LaPdAuInSb (P4/nmm) by DFT-r2SCAN -> D_calc 9.63 g/cm^3, E_coh per atom 4.16 eV/atom, electronic DOS g(EF) 0.355 per eV per atom